First-principles data

## bare Ni(100), etch step CH3Cl(g) → CH3 (on 2 Ni) + Cl (on 4 Ni) (CH3Cl breaking its C-Cl bond), 0.96 nm² cell
r2SCAN+rVV10 results
net Bader charge on the reacting Ni atom at the saddle point: 0.14 e
net Bader charge on the reacting C atom at the saddle point: -0.03 e
net Bader charge on the reacting Cl atom at the saddle point: -0.44 e